Simulation summary

Ti3Nb3Ge2Si (10-10) surface in No. 189, 11.8 Å thin film by r²SCAN+SOC => electronic density of states near the Fermi level (within about 0.2 eV) 0.688 states/eV per atom
Zr2Fe3Si (10-10) surface in No. 194, 12.8 Å thin film by hybrid DFT (HSE06) => electronic density of states near the Fermi level (within about 0.2 eV) 0.327 states/eV per atom, spin polarization near the Fermi level -9.81 %, largest local magnetic moment (spin contribution) 3.236 Bohr magnetons
Ta8Zn, thin film exposing the (110) face, ca. 14 Å thick, outermost tantalum exchanged for zirconium by DFT (r2SCAN) => electronic density of states near the Fermi level (within about 0.2 eV) 1.117 states/eV per atom
VPt4Pd2 (100) surface in No. 12, 8.6 Å thin film by hybrid DFT (HSE06) => electronic density of states near the Fermi level (within about 0.2 eV) 0.683 states/eV per atom
Pd3CuIn2 in P4/mmm, (110) surface, 9.2 Å film by BEEF-vdW => electronic density of states near the Fermi level (within about 0.2 eV) 0.444 states/eV per atom
CrGeO4 (110) surface in No. 109, 8.8 Å thin film by r²SCAN+rVV10 => electronic density of states near the Fermi level (within about 0.2 eV) 0.283 states/eV per atom, spin polarization near the Fermi level 100 %, largest local magnetic moment (spin contribution) 2.135 Bohr magnetons
Hf3Cu (110) surface in No. 123, 6.6 Å thin film by r²SCAN+rVV10 => electronic density of states near the Fermi level (within about 0.2 eV) 1.335 states/eV per atom
PdBiAs (001) surface in No. 198, 6.3 Å thin film by SCAN+rVV10 (remark: doubtful) => electronic density of states near the Fermi level (within about 0.2 eV) 0.423 states/eV per atom
TiPtGe2 (110) surface in No. 26, 8.9 Å thin film by DFT-PBEsol => electronic density of states near the Fermi level (within about 0.2 eV) 0.621 states/eV per atom
Sc3Se2S in Immm by DFT (r2SCAN) => electronic density of states near the Fermi level (within about 0.2 eV) 0.515 states/eV per atom
Au4InGa2 in R-3m, (10-11) surface, 7.3 Å film by DFT (LDA) => electronic density of states near the Fermi level (within about 0.2 eV) 0.388 states/eV per atom
Hf6AlAs2 (10-10) surface in No. 189, 18.8 Å thin film by TM => electronic density of states near the Fermi level (within about 0.2 eV) 0.679 states/eV per atom
Nb6VPt in No. 139 by vdW-DF3-opt1 => electronic density of states near the Fermi level (within about 0.2 eV) 0.915 states/eV per atom
Ti5Fe4Ga (101) surface in No. 123, 11.5 Å thin film by DFT-PBEsol => electronic density of states near the Fermi level (within about 0.2 eV) 0.728 states/eV per atom
FePtPdNi in I-4m2, (100) surface, 5.7 Å film by BEEF-vdW => electronic density of states near the Fermi level (within about 0.2 eV) 1.077 states/eV per atom, largest local magnetic moment (spin contribution) 3.219 Bohr magnetons
La2Cu2O5 (100) surface in No. 55, 10.8 Å thin film by DFT (r2SCAN) => electronic density of states near the Fermi level (within about 0.2 eV) 0.358 states/eV per atom
B19 WIr in Pmma, (110) surface, 8.2 Å film by vdW-DF-C09 => electronic density of states near the Fermi level (within about 0.2 eV) 0.850 states/eV per atom
CaHfNi2 in P4/mmm by DFT (r2SCAN) => electronic density of states near the Fermi level (within about 0.2 eV) 0.588 states/eV per atom, Fermi-surface average of v_F 4.580 10⁵ m/s
Ba2CuZn (11-20) surface in No. 160, 4.5 Å thin film by hybrid DFT (HSE06) => electronic density of states near the Fermi level (within about 0.2 eV) 0.741 states/eV per atom
NbNiCuAl in No. 216 by MGGAC => electronic density of states near the Fermi level (within about 0.2 eV) 0.526 states/eV per atom, Fermi-surface average of v_F 3.903 10⁵ m/s
AgCu3 (110) surface in No. 123, 5.7 Å thin film by BEEF-vdW (remark: doubtful) => electronic density of states near the Fermi level (within about 0.2 eV) 0.392 states/eV per atom
Ta5Mo4Ni (110) surface in No. 123, 6.8 Å thin film by BEEF-vdW => electronic density of states near the Fermi level (within about 0.2 eV) 1.058 states/eV per atom
LaTiAlGe2 (100) surface in No. 119, 6.1 Å thin film by DFT-PBEsol => electronic density of states near the Fermi level (within about 0.2 eV) 0.910 states/eV per atom
LaNi2Zn5 in No. 71 by mBEEF => electronic density of states near the Fermi level (within about 0.2 eV) 0.516 states/eV per atom
Mg4IrPtAl2 (11-20) surface in No. 187, 10.8 Å thin film by DFT-PBEsol => electronic density of states near the Fermi level (within about 0.2 eV) 0.550 states/eV per atom
Pd2AuSn4 (10-11) surface in No. 166, 11.2 Å thin film by DFT-PBEsol => electronic density of states near the Fermi level (within about 0.2 eV) 0.324 states/eV per atom
CoCu2Al8 in C2/m, (001) surface, 14.9 Å film by DFT-PBEsol => electronic density of states near the Fermi level (within about 0.2 eV) 0.337 states/eV per atom
TaW4Mo4 in No. 139 by DFT-PBEsol => electronic density of states near the Fermi level (within about 0.2 eV) 0.479 states/eV per atom, G_H 140.6 GPa, Hill-averaged Young's modulus 363.7 GPa, second-order elastic constant C11 513.7 GPa, second-order elastic constant C12 184.2 GPa, second-order elastic constant C13 181.9 GPa
WFePt2 (110) surface in No. 123, 7.7 Å thin film by DFT (r2SCAN) => electronic density of states near the Fermi level (within about 0.2 eV) 0.639 states/eV per atom, spin polarization near the Fermi level -27.09 %, largest local magnetic moment (spin contribution) 3.388 Bohr magnetons
Zr6SnBi2 in No. 189 by DFT (r2SCAN) => electronic density of states near the Fermi level (within about 0.2 eV) 0.367 states/eV per atom
Ti5Se4 (001) surface in No. 87, 5.1 Å thin film by DFT (LDA) => electronic density of states near the Fermi level (within about 0.2 eV) 0.951 states/eV per atom
CaMgAl in No. 189 by DFT (LDA) (remark: doubtful) => electronic density of states near the Fermi level (within about 0.2 eV) 0.588 states/eV per atom